{"compound": "InAl3As4", "space_group": "P-43m", "system": "Ir on In's site, an ordered alloy", "method": "HSE06", "remark": "spin-orbit coupling matters here, and is left out; less sure for a partly filled d or f shell; a charge may not be stable", "ε(2+/+) − E_v [eV]": 0.19, "E_c − ε(2+/+) [eV]": 1.96, "ε(-/3-) − E_v [eV]": 2.12, "E_c − ε(-/3-) [eV]": 0.03}
{"compound": "solid Au(CNtBu)(CF3) (CF3 has SMILES F[C-](F)F)", "system": "molecular crystal, space group P21/c, 8 formula units per primitive cell, an ordered model of a disordered crystal", "method": "PBE0-D4//rev-vdW-DF2", "remark": "the same calculation in rev-vdW-DF2 missed its lab check on differences between like compounds; melting and decomposition are ignored; this method overstates metal-organics' vapor pressures, on average over tenfold; a very soft mode may overstate the entropy and pressure", "base-10 logarithm of the vapor pressure in Pa at 25 °C": -1.9, "base-10 logarithm of the vapor pressure in Pa at 75 °C": 0.6, "base-10 logarithm of the vapor pressure in Pa at 125 °C": 2.4, "base-10 logarithm of the vapor pressure in Pa at 175 °C": 3.8, "sublimation point at 1 Torr [K]": 389}